{"compound": "wurtzite GaN", "space_group": "P63mc", "system": "Cd on Ga's site next to S on N's site, charge 0, Cs symmetry, local vibrational mode: the highest of 3, in a phonon gap", "method": "DFT (r2SCAN)", "kinetic energy distribution (KED) fraction for the S atom in the defect": 0.75, "fraction of the mode's kinetic energy on a Ga atom 2.21 Å from the defect's S atom (larger fraction of 2 such atoms)": 0.13, "fraction of the mode's kinetic energy on a Ga atom 2.21 Å from the defect's S atom (smaller fraction of 2 such atoms)": 0.08, "angle between the c axis and the displacement of the defect S atom [degrees]": 82}